MgGaAlTe4 (space group I-4) by r2SCAN+rVV10 shifted to the HSE06 gap => static index of refraction (electronic only) 2.68, high-frequency dielectric constant 7.17, 589 nm refractive index 2.98, long-wavelength birefringence 0.026, refractive-index anisotropy at 589 nm 0.060, energy at which direct absorption first reaches 1 per micrometre 2.59 eV
wurtzite-stannite SnHgAg₂S₄ by r2SCAN+rVV10 shifted to the HSE06 gap => static index of refraction (electronic only) 2.68, high-frequency dielectric constant 7.17, 589 nm refractive index 2.74, long-wavelength birefringence 0.069, refractive-index anisotropy at 589 nm 0.171, energy at which direct absorption first reaches 1 per micrometre 1.10 eV